## AlF3, recoiling F atom, α-AlF3 structure, bonded to 2 Al, 176-atom cell at 0 K, kicked along [0.86 0.14 -1 0.32], 29° from pointing at a bonded neighbour, on a line that passes 0.9 Å from the Al atom 1.6 Å ahead, one trajectory after a recoil of 29.7 eV
r²SCAN molecular dynamics results
distance of the struck atom from its site (at 3.24 fs): 0.55 Å
distance of the struck atom from its site (at 4.55 fs): 0.75 Å
distance of the struck atom from its site (at 5.93 fs): 0.94 Å
distance of the struck atom from its site (at 9.13 fs): 1.27 Å
distance of the struck atom from its site (at 14.03 fs): 1.66 Å
distance of the struck atom from its site (at 20.87 fs): 2.14 Å